DFT results

At the LAK ΔSCF on r2SCAN geometries level, a Ta atom (bonded to 6 N at 2.21 to 2.29 Å and 1 Ta at 2.75 Å; 2.2 Å into the electrode from the electrode's outer plane) in a stack of metal-insulator-metal stack (amorphous HfO2, TaN(001) electrodes) (remark: atoms' shifts narrowly missed their lab check; one small model of the interface) shows a Ta 4f binding energy relative to gas-phase TaF5 (solid referenced to the Fermi level, gas to the vacuum level) of -12.09 eV and a Ta 4f binding energy shift relative to the average peak position in the electrode interior of -0.43 eV.
According to r2SCAN ΔSCF, a Ta atom (bonded to 6 O at 1.90 to 2.15 Å and 1 N at 2.81 Å; 2.7 Å into the amorphous Ta2O5 from the electrode's outer plane) in a stack of amorphous Ta2O5 film with TiN(001) top and bottom electrodes and 5.2 × 10¹⁴ cm⁻² of extra oxygen (remark: atoms' shifts narrowly missed their lab check; one small model of the interface; the oxide's binding energies are probably too high) has a Ta 4f binding energy relative to gas-phase TaF5 (solid referenced to the Fermi level, gas to the vacuum level) of -10.15 eV.